Simulation summary

compound & symmetry & case & experiment & theory & remark & result \\
\hline
monoclinic KNaZnO$_2$ & C2/c & - & - & optB88-vdW & doubtful: it includes the strain energy of another functional's geometry & formation energy from the elements -1.60 eV atom⁻¹ \\
monoclinic TiMoS$_3$Se & Cm & - & - & r2SCAN meta-GGA & - & DOS near E$_F$ (about ±0.2 eV) 0.544 states/eV per atom \\
cubic FePtRhGe & F$\bar{4}$3m & - & - & PBEsol+SOC & - & total magnetic moment per atom 0.78 μB/atom \\
CaP2 & P21/m & - & - & RPA@r2SCAN & doubtful: it includes the strain energy of another functional's geometry & formation energy from the elements -0.76 eV atom⁻¹ \\
wurtzite boron phosphide & P6$_3$mc & - & BP (zincblende, F-43m): band gap = 2.1 eV (300 K) & PBEsol+D3 & - & computed E$_g$ 0.77 eV \\
In4GaP4As & I-4m2 & at 1 GPa & - & r2SCAN meta-GGA & without LO-TO splitting & maximum zone-center phonon frequency (no LO-TO splitting) 346 1/cm \\
tetragonal BaMgAsBr & P4/nmm & - & - & r2SCAN meta-GGA & - & directionally averaged hole effective mass (harmonic mean) 0.987 m_e \\
InGaSb2 & Pmc21 & - & Ga0.5In0.5Sb (alloy, F-43m): band gap = 0.34 eV & r2SCAN+D3(BJ) & doubtful: the gap is so narrow that the bands may be crossed or inverted & computed E$_g$ (direct) 0.072 eV \\